In-Zn-O in the amorphous phase (In:Zn at. ratio 1:1), O atom (bonded to 2 In and 2 Zn; 3.98 Å from the defect) at interstitial H (charge -1; as H on metal; nearest metals In at 1.8 Å, Zn at 2.6 Å, In at 3.1 Å, Zn at 3.1 Å and Zn at 3.1 Å) by HSE06 on r2SCAN geometries (remark: such values missed their lab check; a learned potential made the glass; usually not the lowest form at this charge) -> quadrupole coupling C_Q of ¹⁷O -3.61 MHz
amorphous Ga-Zn oxide (Ga:Zn = 5:1), O atom (bonded to 2 Ga and 1 Zn at 1.80 to 1.95 Å), defect-free, quenched sample 7 by r2SCAN (remark: such values missed their lab check; a learned potential made the glass) -> quadrupole coupling C_Q of ¹⁷O 4.25 MHz, field-gradient asymmetry η 0.49
amorphous indium gallium zinc oxide with an atomic ratio of In:Ga:Zn = 1:2:1, O atom (bonded to 2 Ga and 1 Zn; 3.11 Å from the defect) at an O vacancy with one H 3.5 Å away (charge -1; as H on metal; the missing O was bonded to 1 In and 2 Ga; the metals nearest to the vacant site are In at 1.5 Å, Ga at 1.7 Å, In at 2.6 Å, Ga at 2.9 Å and Ga at 3.2 Å) by LAK on r2SCAN geometries (remark: such values missed their lab check; a learned potential made the glass; metals trap two of the electrons, and in HSE06 such forms are almost never as stable as charge +1) -> quadrupole coupling C_Q of ¹⁷O 3.74 MHz
amorphous indium gallium zinc oxide with an atomic ratio of In:Ga:Zn = 1:4:1, O atom (bonded to 3 Ga; to 1 In and 2 Ga without the defect; 2.35 Å from the defect) at interstitial H (charge -1; as H on metal; nearest metals In at 1.9 Å, Ga at 1.9 Å, Zn at 2.6 Å, Ga at 2.8 Å and Zn at 3.1 Å) by LAK on r2SCAN geometries (remark: such values missed their lab check; a learned potential made the glass; usually not the lowest form at this charge; includes a lasting rearrangement of the glass) -> quadrupole coupling C_Q of ¹⁷O 3.53 MHz
amorphous In-Ga-Zn oxide (In:Ga:Zn = 2:3:1), O atom (bonded to 1 In and 2 Ga; to 2 In and 2 Ga without the defect; 3.19 Å from the defect) at an O vacancy (charge +2; the missing O was bonded to 3 In; nearest metals In at 2.2 Å, In at 2.4 Å, In at 2.7 Å, Ga at 2.8 Å and Zn at 3.3 Å) by r2SCAN (remark: such values missed their lab check; a learned potential made the glass) -> quadrupole coupling C_Q of ¹⁷O 4.70 MHz, field-gradient asymmetry η 0.64
Ga-Zn-O in the amorphous phase (Ga:Zn at. ratio 1:1), O atom (bonded to 4 Zn; 3.13 Å from the defect) at an O vacancy holding two H (charge 0; as two H on metals; the missing O was bonded to 2 Ga and 1 Zn; nearest metals Ga at 1.8 Å, Zn at 2.0 Å, Zn at 3.0 Å, Zn at 3.1 Å and Ga at 3.2 Å) by HSE06 on r2SCAN geometries (remark: such values missed their lab check; a learned potential made the glass; includes a lasting rearrangement of the glass) -> quadrupole coupling C_Q of ¹⁷O -2.53 MHz
In-Zn-O in the amorphous phase (In:Zn at. ratio 1:5), O atom (bonded to 5 Zn at 1.97 to 2.46 Å), defect-free, quenched sample 4 by HSE06 on r2SCAN geometries (remark: such values missed their lab check; a learned potential made the glass) -> quadrupole coupling C_Q of ¹⁷O 1.84 MHz
amorphous indium gallium zinc oxide with an atomic ratio of In:Ga:Zn = 3:2:1, O atom (bonded to 2 In and 2 Ga; 3.94 Å from the defect) at an O vacancy (charge +2; the missing O was bonded to 1 In and 2 Ga; nearest metals In at 1.9 Å, Ga at 2.2 Å, Ga at 2.7 Å, Ga at 3.4 Å and Ga at 3.5 Å) by HSE06 on r2SCAN geometries (remark: such values missed their lab check; a learned potential made the glass; includes a lasting rearrangement of the glass) -> quadrupole coupling C_Q of ¹⁷O 3.39 MHz
In-Ga-O in the amorphous phase (In:Ga at. ratio 1:2), O atom (bonded to 1 In and 2 Ga; 3.21 Å from the defect) at interstitial H (charge +1; as a hydroxyl; nearest metals Ga at 2.4 Å, Ga at 2.4 Å, Ga at 3.0 Å, Ga at 3.1 Å and In at 3.4 Å) by r2SCAN (remark: such values missed their lab check; a learned potential made the glass) -> quadrupole coupling C_Q of ¹⁷O 4.58 MHz, field-gradient asymmetry η 0.73
In-Zn-O in the amorphous phase (In:Zn at. ratio 5:1), O atom (bonded to 3 In at 2.03 to 2.15 Å), defect-free, quenched sample 3 by r2SCAN (remark: such values missed their lab check; a learned potential made the glass) -> quadrupole coupling C_Q of ¹⁷O 5.23 MHz, field-gradient asymmetry η 0.26
amorphous In-Ga-Zn oxide (In:Ga:Zn = 1:3:6), O atom (neighbours Zn at 1.95 Å (which has 4 O), Zn at 1.96 Å (4 O), Zn at 2.01 Å (4 O), Zn at 2.11 Å (4 O); 2.0 Å from the defect) at an O vacancy (charge +2; the missing O was bonded to 1 Ga and 3 Zn; nearest metals Zn at 2.0 Å, Zn at 2.1 Å, Zn at 2.1 Å, Ga at 2.5 Å and Zn at 3.2 Å) by LAK on r2SCAN geometries (remark: such values missed their lab check; a learned potential made the glass) -> quadrupole coupling C_Q of ¹⁷O 1.84 MHz, field-gradient asymmetry η 0.58
In-Ga-O in the amorphous phase (In:Ga at. ratio 3:1), O atom (bonded to 4 In at 2.15 to 2.37 Å), defect-free, quenched sample 6 by r2SCAN (remark: such values missed their lab check; a learned potential made the glass) -> quadrupole coupling C_Q of ¹⁷O -2.30 MHz, field-gradient asymmetry η 0.34
In-Zn-O in the amorphous phase (In:Zn at. ratio 1:2), O atom (bonded to 2 In and 2 Zn; 3.95 Å from the defect) at interstitial H (charge -1; as H on metal; nearest metals Zn at 1.8 Å, In at 1.9 Å, In at 2.3 Å, Zn at 2.8 Å and Zn at 3.2 Å) by HSE06 on r2SCAN geometries (remark: such values missed their lab check; a learned potential made the glass; usually not the lowest form at this charge; includes a lasting rearrangement of the glass; the sign means little, as η is near 1) -> quadrupole coupling C_Q of ¹⁷O 1.98 MHz
amorphous indium gallium zinc oxide with an atomic ratio of In:Ga:Zn = 3:1:1, O atom (bonded to 2 In and 1 Ga at 1.85 to 2.12 Å), defect-free, quenched sample 7 by HSE06 on r2SCAN geometries (remark: such values missed their lab check; a learned potential made the glass) -> quadrupole coupling C_Q of ¹⁷O 4.42 MHz
amorphous indium gallium zinc oxide with an atomic ratio of In:Ga:Zn = 10:1:1, O atom (bonded to 2 In and 1 Ga; 3.24 Å from the defect) at an O vacancy (charge +2; the missing O was bonded to 2 In and 1 Zn; nearest metals Zn at 1.9 Å, In at 2.2 Å, In at 2.3 Å, In at 3.2 Å and In at 3.5 Å) by r2SCAN (remark: such values missed their lab check; a learned potential made the glass) -> quadrupole coupling C_Q of ¹⁷O 4.86 MHz, field-gradient asymmetry η 0.89
In-Ga-O in the amorphous phase (In:Ga at. ratio 2:1), O atom (bonded to 2 In and 1 Ga; 3.90 Å from the defect) at an O vacancy (charge +2; the missing O was bonded to 4 In; nearest metals In at 2.2 Å, In at 2.4 Å, In at 2.6 Å, In at 2.7 Å and In at 3.5 Å) by HSE06 on r2SCAN geometries (remark: such values missed their lab check; a learned potential made the glass; the sign means little, as η is near 1) -> quadrupole coupling C_Q of ¹⁷O 4.28 MHz
amorphous In-Ga-Zn oxide (In:Ga:Zn = 1:1:2), O atom (bonded to 2 In and 2 Zn at 1.97 to 2.16 Å), defect-free, quenched sample 7 by r2SCAN (remark: such values missed their lab check; a learned potential made the glass; the sign means little, as η is near 1) -> quadrupole coupling C_Q of ¹⁷O -3.02 MHz, field-gradient asymmetry η 0.96
In-Ga-O in the amorphous phase (In:Ga at. ratio 1:1), O atom (bonded to 1 In and 2 Ga at 1.88 to 2.26 Å) (the higher in coupling of 2 such), defect-free, quenched sample 5 by r2SCAN (remark: such values missed their lab check; a learned potential made the glass) -> quadrupole coupling C_Q of ¹⁷O 5.14 MHz, field-gradient asymmetry η 0.37
Ga-Zn-O in the amorphous phase (Ga:Zn at. ratio 2:1), O atom (bonded to 3 Ga; 3.39 Å from the defect) at interstitial H (charge -1; as a hydroxyl; nearest metals Ga at 2.4 Å, Ga at 2.4 Å, Ga at 2.6 Å, Ga at 2.9 Å and Ga at 3.0 Å) by HSE06 on r2SCAN geometries (remark: such values missed their lab check; a learned potential made the glass; metals trap two of the electrons; includes a lasting rearrangement of the glass) -> quadrupole coupling C_Q of ¹⁷O 5.05 MHz
In-Zn-O in the amorphous phase (In:Zn at. ratio 2:1), O atom (bonded to 3 In and 1 Zn; 2.68 Å from the defect) at an O vacancy (charge +2; the missing O was bonded to 4 In; nearest metals In at 2.4 Å, In at 2.5 Å, In at 2.5 Å, In at 2.7 Å and Zn at 3.5 Å) by HSE06 on r2SCAN geometries (remark: such values missed their lab check; a learned potential made the glass) -> quadrupole coupling C_Q of ¹⁷O 3.72 MHz
am-Ga₂O₃, O atom (bonded to 3 Ga; 3.26 Å from the defect) at interstitial H (charge -1; as a hydroxyl; nearest metals Ga at 2.4 Å, Ga at 2.5 Å, Ga at 2.7 Å, Ga at 3.3 Å and Ga at 3.3 Å) by HSE06 on r2SCAN geometries (remark: such values missed their lab check; a learned potential made the glass; metals trap two of the electrons; includes a lasting rearrangement of the glass) -> quadrupole coupling C_Q of ¹⁷O 6.11 MHz
amorphous InGaZnO4, O atom (bonded to 1 In and 2 Ga; 3.14 Å from the defect) at an O vacancy holding one H (charge -1; as H on metal; the missing O was bonded to 1 In, 2 Ga and 1 Zn; nearest metals Zn at 1.9 Å, Ga at 1.9 Å, In at 2.5 Å, Ga at 2.9 Å and Ga at 3.1 Å) by LAK on r2SCAN geometries (remark: such values missed their lab check; a learned potential made the glass; it may ionize in a larger cell; metals trap two of the electrons, and in HSE06 such forms are almost never as stable as charge +1; includes a lasting rearrangement of the glass) -> quadrupole coupling C_Q of ¹⁷O 5.32 MHz
amorphous indium gallium zinc oxide with an atomic ratio of In:Ga:Zn = 5:1:6, O atom (bonded to 2 In and 2 Zn at 1.92 to 2.16 Å), defect-free, quenched sample 7 by HSE06 on r2SCAN geometries (remark: such values missed their lab check; a learned potential made the glass) -> quadrupole coupling C_Q of ¹⁷O 2.59 MHz
amorphous indium gallium zinc oxide with an atomic ratio of In:Ga:Zn = 2:1:3, O atom (bonded to 1 In and 2 Zn; 3.70 Å from the defect) at an O vacancy (charge +2; the missing O was bonded to 1 In and 3 Zn; nearest metals Zn at 1.9 Å, Zn at 2.1 Å, In at 2.5 Å, Zn at 2.6 Å and Zn at 3.1 Å) by r2SCAN (remark: such values missed their lab check; a learned potential made the glass) -> quadrupole coupling C_Q of ¹⁷O -3.16 MHz, field-gradient asymmetry η 0.51